DFT results

adsorbate-free (111) surface of CoSi₂ with Si/Co/Si as its top three atomic layers, surface Co atom (bonded to 7 Si, and to B of the adsorbate; 0.5 Å below the adsorbate-free surface's top heavy atom) beside reacted BCl3 (split into BCl2 (on Co and Si) and Cl (on Co and Si)), surface concentration Γ = 0.91 nm⁻² | r2SCAN+rVV10 (remark: other products may be lower) | length of the shortest cobalt–silicon bond: 2.21 Å | longest Co–Si bond: 2.41 Å | cobalt–boron bond distance to the adsorbate: 1.94 Å